Computed values

At the HSE level, a (110) slab of Ta8Ni (No. 139) (slab thickness = 20.2 Å) (remark: doubtful: it includes the strain energy of another functional's geometry) shows a surface energy γ of 2.87 J m-2. According to SevenNet-0 (machine-learned potential), a (100) slab of Rb4OBr2 (No. 139) (slab thickness = 13.5 Å) has a surface energy γ of 0.13 J m-2. At the r²SCAN level, a (110) slab of YScN2 (No. 141) (slab thickness = 9.9 Å) shows a surface energy γ of 2.30 J m-2. At the GGA-PBEsol level, a (110) slab of Ag2PdO2 (No. 12) (slab thickness = 5.6 Å) (remark: doubtful: the cells may differ in a second way, such as a distortion that only some of them made, so their differences needn't come from the stated change) shows a surface energy γ of 1.26 J m-2. At the HSE level, a (110) slab of Nb4W3Mo4 (No. 12) (slab thickness = 8.9 Å) (remark: doubtful: it includes the strain energy of another functional's geometry) shows a surface energy γ of 3.25 J m-2. At the r²SCAN+SOC level, the (100) surface of MoPd2 (Cmcm) (16.4 Å film) (remark: doubtful: it includes the strain energy of another functional's geometry) shows a surface energy γ of 2.34 J m-2. At the SevenNet-0 (machine-learned potential) level, a (010) slab of LaLu2AlO6 (No. 31) (slab thickness = 11.1 Å) shows a surface energy γ of 0.64 J m-2. According to r²SCAN, a (10-10) slab of Zr3O (No. 167) (slab thickness = 8.1 Å) has a surface energy γ of 1.95 J m-2. According to MACE-MPA-0 (machine-learned potential), a (110) slab of Nb2WMo8 (No. 12) (slab thickness = 9.3 Å) has a surface energy γ of 3.18 J m-2. At the r²SCAN+rVV10 level, a (010) slab of Ni2AuAgSn4 (No. 12) (slab thickness = 8.2 Å) shows a surface energy γ of 1.26 J m-2. According to DFT-LDA, a (001) slab of rocksalt neptunium arsenide (slab thickness = 14.3 Å) (remark: doubtful: it includes the strain energy of another functional's geometry) has a surface energy γ of 1.20 J m-2. According to r²SCAN, the (001) surface of HfPtPd2 (Cmcm) (4.6 Å film) has a surface energy γ of 1.74 J m-2. At the GGA-PBEsol level, a (001) slab of PdSbF6 (No. 225) (slab thickness = 8.3 Å) shows a surface energy γ of 0.13 J m-2. At the r²SCAN level, a (100) slab of V8Au (No. 139) (slab thickness = 13.3 Å) (remark: doubtful: a missing or small moment may come from starting with too little spin, or none) shows a surface energy γ of 3.01 J m-2. According to PET-MAD-S 1.6 (machine-learned potential), a (001) slab of Sn3AsTe2 (No. 12) (slab thickness = 6.6 Å) has a surface energy γ of 0.33 J m-2. According to r²SCAN, a (001) slab of Ca2PN3 (No. 64) (slab thickness = 11.2 Å) has a surface energy γ of 1.27 J m-2.